DFT results

compound  space group  theory  result
trigonal Cu₄Co₇Ru₃  P3m1, trigonal  PET-OMat-S (machine-learned potential)  elastic stiffness constant C44 67.21 GPa; ν_VRH 0.305
tetragonal Nb₂ScSi₂  P4/mbm, tetragonal  SevenNet-l3i5 (machine-learned potential)  elastic stiffness constant C44 99.13 GPa; ν_VRH 0.251; longitudinal wave speed cL in a polycrystal 6.489 km s⁻¹; polycrystalline shear wave velocity 3.743 km s⁻¹; Debye temperature from elastic constants 481.8 K
chalcopyrite ZnGeSb₂  -  DFT-PBEsol  elastic stiffness constant C44 35.32 GPa; highest zone-center phonon frequency of the computed cell 223.2 cm-1; ν_VRH 0.275; longitudinal wave speed cL in a polycrystal 3.979 km s⁻¹; polycrystalline shear wave velocity 2.218 km s⁻¹; Debye temperature from elastic constants 241.7 K
Pt3Sn4  R-3m  MACE-MPA-0 (machine-learned potential)  elastic stiffness constant C44 28.84 GPa; ν_VRH 0.374
tetragonal In₈PdCa₂  P4/mmm, tetragonal  PET-MAD-S 1.6 (machine-learned potential)  elastic stiffness constant C44 25.72 GPa; ν_VRH 0.276
tetragonal Al₂Rh₃W  P4/mmm, tetragonal  PET-OMat-S (machine-learned potential)  elastic stiffness constant C44 149.4 GPa; ν_VRH 0.262; longitudinal wave speed cL in a polycrystal 6.030 km s⁻¹; polycrystalline shear wave velocity 3.425 km s⁻¹; Debye temperature from elastic constants 471.1 K
trigonal TiZr₂HfN₄  P3m1, trigonal  PET-MAD-S 1.6 (machine-learned potential)  elastic stiffness constant C44 143.9 GPa; ν_VRH 0.202; longitudinal wave speed cL in a polycrystal 7.364 km s⁻¹; polycrystalline shear wave velocity 4.501 km s⁻¹; Debye temperature from elastic constants 659.6 K
trigonal PdLiRbF₆  P312, trigonal  PET-MAD-S 1.6 (machine-learned potential)  elastic stiffness constant C44 14.45 GPa; ν_VRH 0.296; longitudinal wave speed cL in a polycrystal 3.625 km s⁻¹; polycrystalline shear wave velocity 1.950 km s⁻¹; Debye temperature from elastic constants 256.3 K
tetragonal Al₂Te₅  I4/m, tetragonal  DFT-r2SCAN  elastic stiffness constant C44 17.23 GPa; ν_VRH 0.066; longitudinal wave speed cL in a polycrystal 2.763 km s⁻¹; polycrystalline shear wave velocity 1.883 km s⁻¹; Debye temperature from elastic constants 190.2 K
hexagonal Ca₃Sr₃As₄P₂  P6̄2m, hexagonal  MACE-MPA-0 (machine-learned potential)  elastic stiffness constant C44 28.03 GPa; highest zone-center phonon frequency of the computed cell 301.3 cm-1; E_mix (ref. Ca₃As₂P and Sr₃As₂P, both P6̄2m) 9.755 meV per atom; ν_VRH 0.254; longitudinal wave speed cL in a polycrystal 4.748 km s⁻¹; polycrystalline shear wave velocity 2.727 km s⁻¹
FeCo3Ni4  R3m  PET-OMat-S (machine-learned potential)  elastic stiffness constant C44 63.47 GPa; ν_VRH 0.303; longitudinal wave speed cL in a polycrystal 5.680 km s⁻¹; polycrystalline shear wave velocity 3.020 km s⁻¹; Debye temperature from elastic constants 453.1 K
cubic Pt₆CoFe  Fm3̄m, cubic  DFT-r2SCAN  elastic stiffness constant C44 121.4 GPa; largest local spin magnetic moment μ_spin 3.523 μ_B; ν_VRH 0.324; longitudinal wave speed cL in a polycrystal 4.533 km s⁻¹; polycrystalline shear wave velocity 2.312 km s⁻¹; Debye temperature from elastic constants 315.6 K